Formula, System, Theory, Remark, Energy change on moving the solute from a substitutional site in bulk CoSi2 to the most stable segregation site [eV]
substitutional Co on the Si sublattice at the Σ5 (310)/[001] STGB in fluorite CoSi2, areal concentration: one antisite defect in every 0.89 nm², RPBE, not checked against measurements; the antisite atom relaxes over 1 Å off that site, -1.23